rutile-type CrO2: theory against experiment

Net moment: calculated: optB86b-vdW 0.667 μB/atom; r2SCAN 0.667 μB/atom; optB88-vdW 0.667 μB/atom; PBE0 0.667 μB/atom; RPBE 0.667 μB/atom; rVV10 0.667 μB/atom; PBEsol 0.667 μB/atom; PBE+U 0.667 μB/atom; LAK 0.667 μB/atom; PBE 0.667 μB/atom; TPSS 0.667 μB/atom; LDA 0.667 μB/atom; SCAN 0.667 μB/atom; HSE06 0.667 μB/atom | lab: 0.667 μB (saturation moment per atom, rutile); 0.677 μB (saturation moment per atom, extrapolated to 0 K)
Resistivity at 300 K: calculated: PBEsol 84 μΩ cm | lab: 200 μΩ cm (rutile); 300 μΩ cm (rutile, single crystal, 298 K, approximate)
Cohesive energy: calculated: r2SCAN+rVV10 5.39 eV/atom; PBE 5.36 eV/atom; r2SCAN 5.24 eV/atom | lab: 5.16 eV per atom
Density: calculated: r2SCAN 4.94 g/cm³; r2SCAN+rVV10 4.97 g/cm³; HSE06 5 g/cm³; PBEsol 4.998 g/cm³; r2SCAN+U 4.9 g/cm³; PBE 4.822 g/cm³ | lab: 4.83 g/cm³ (rutile); 4.89 g/cm³ (rutile, X-ray density); 4.8 g/cm³ (powder); 4.9 g/cm³
Thermal expansion at 300 K: calculated: r2SCAN 6 10⁻⁶/K; r2SCAN, quasi-harmonic to first order 5.8 10⁻⁶/K | lab: 18.7 10⁻⁶/K (rutile, in the basal plane, 298 K); -10.3 10⁻⁶/K (along c, 298 to 563 K)